H3NPdRa3 (P6_3/m); r2SCAN; density: 7.21 g/cm³; energy above competing phases: 85 meV/atom; cohesive energy: 3.00 eV/atom
As2BeCa (I4/mmm); r2SCAN; density: 4.34 g/cm³; energy above competing phases: 32 meV/atom; cohesive energy: 3.68 eV/atom; states at Fermi level: 0.14 per eV per atom
MgAl2S4 (C2/m); r²SCAN+rVV10; density: 2.72 g/cm³; cohesive energy: 4.45 eV/atom
C2PaTa (R-3m); r2SCAN; density: 13.53 g/cm³; energy above competing phases: 42 meV/atom; cohesive energy: 8.07 eV/atom; states at Fermi level: 0.41 per eV per atom
rocksalt SeSn; r²SCAN+rVV10; density: 6.12 g/cm³; energy above competing phases: 42 meV/atom; cohesive energy: 3.52 eV/atom; states at Fermi level: 0.01 per eV per atom; vs lab value: SeSn (Pnma): cohesive energy = 3.21 eV per atom (heats of formation); SeSn (orthorhombic, Pnma): density = 6.18 g/cm³
Li2NiAsH (P4/mmm); r2SCAN; density: 4.84 g/cm³; cohesive energy: 3.00 eV/atom; states at Fermi level: 0.304 per eV per atom
BaLi2P3Pt3 (P-6m2); PBEsol; density: 9.06 g/cm³; states at Fermi level: 0.45 per eV per atom
KIO2F2 (Pca21); r2SCAN; density: 3.74 g/cm³; cohesive energy: 3.14 eV/atom